DFT-LDA predicts that Te₂AsPCl₂ [Pm, No. 6] has a TeAsCl–TePCl mixing energy (P3m1 endmembers as reference) of 0.905 meV per atom.